Simulation summary

clean distorted cubic TaN(100) surface with an adsorbed Mn_6 cluster, prior to any reaction with the substrate | r²SCAN+rVV10 (remark: this method missed its lab check; a larger cell may hold a lower, longer shape; rests on an intact structure that is metastable against reacting with the surface; the slab's magnetism may be an artefact; a soft, vacancy-free slab, unlike the real crystal) | energy of the heaped or upright form less the flat-lying form: 0.58 eV
2-atom Ta cluster on a free-standing MoS2 monolayer with 1/16 of the top-layer S atoms removed, prior to any reaction with the substrate | r²SCAN+rVV10 (remark: this method missed its lab check; only one of the forms has an atom in the vacancy; rests on an intact structure that is metastable against reacting with the surface; the flat form isn't level) | energy of the heaped or upright form less the flat-lying form: 4.35 eV
Ag cluster with 4 atoms on Ru(0001), prior to any reaction with the substrate | RPBE (remark: the same calculation in r2SCAN+rVV10 missed its lab check) | energy of the heaped or upright form less the flat-lying form: 0.59 eV
Nb cluster with 6 atoms on Cu(111), prior to any reaction with the substrate | r²SCAN+rVV10 (remark: this method missed its lab check; a larger cell may hold a lower, longer shape) | energy of the heaped or upright form less the flat-lying form: 0.45 eV
Cu_3 cluster on monolayer WSe2, prior to any reaction with the substrate | rev-vdW-DF2 (remark: the same calculation in r2SCAN+rVV10 missed its lab check) | energy of the heaped or upright form less the flat-lying form: -0.23 eV
4-atom Ag cluster on TiN(111) terminated by a complete NH layer at the positions of the next N layer, prior to any reaction with the substrate | r²SCAN+rVV10 (remark: this method missed its lab check; a larger cell may hold a lower, longer shape; an idealized termination) | energy of the heaped or upright form less the flat-lying form: -0.25 eV
a 5-atom Sb cluster on Si(111), with one H on each top Si atom, unreacted with the surface | PBEsol (remark: the same calculation in r2SCAN+rVV10 missed its lab check; rests on an intact structure that is metastable against reacting with the surface) | energy of the heaped or upright form less the flat-lying form: -1.03 eV
a 4-atom Rh cluster on bare monoclinic HfO2(-111), unreacted with the surface | HSE06+D3(BJ)//r²SCAN+rVV10 (remark: the same calculation in r2SCAN+rVV10 missed its lab check; the program warned about an electronic state) | energy of the heaped or upright form less the flat-lying form: -0.54 eV
W_2 cluster on α-cristobalite SiO2(101) with 4.9 single silanols per nm², prior to any reaction with the substrate | rev-vdW-DF2 (remark: the same calculation in r2SCAN+rVV10 missed its lab check; may include a change of the surface itself; rests on an intact structure that is metastable against reacting with the surface) | energy of the heaped or upright form less the flat-lying form: -0.14 eV